{"formula": "vacancy-ordered double perovskite Rb2ZrCl6", "sg": "Fm-3m", "case": "(111) surface, 17.5 Å film", "xc": "sX-LDA", "electron affinity [eV]": 3.23}
{"formula": "TlMnSbI6(11-20) surface", "sg": "No. 149", "case": "film 15.0 angstroms in thickness", "xc": "HISS", "electron affinity [eV]": 3.62}
{"formula": "BaPdCl4(010) surface", "sg": "No. 60", "case": "film 12.4 angstroms in thickness", "xc": "r2SCAN", "electron affinity [eV]": 4.22}
{"formula": "MoReS4", "sg": "No. 6", "case": "2D sheet, 1-layer slab", "xc": "rev-vdW-DF2", "electron affinity [eV]": 4.31}